Simulation summary

* clean W(110), ordered monolayer of the amine C4H11N (R-NH2 → RNH2*, R = butyl): rev-vdW-DF2 (remark: not checked against measurements; a small difference, which magnifies errors) reaction energy per added molecule (on going from 3.54 to 4.04 per nm², negative if favourable) -0.9 eV, reaction energy per added molecule (on going from 4.04 to 4.72 per nm², negative if favourable) -1.2 eV
* bare Cu(111), inhibitor layer of diethyl sulfide (bound by Et2S → C4H9S* + ½ H2), 1.48 nm² cell: RPBE//r2SCAN+rVV10 (remark: r2SCAN+rVV10 missed its lab check on layers' densities and losses) reaction energy per added molecule (from 0 to 0.7 per nm²) 1.20 eV, reaction energy per added molecule (from 0.7 to 1.3 per nm²) 1.08 eV, reaction energy per added molecule (from 1.3 to 2 per nm²) 1.52 eV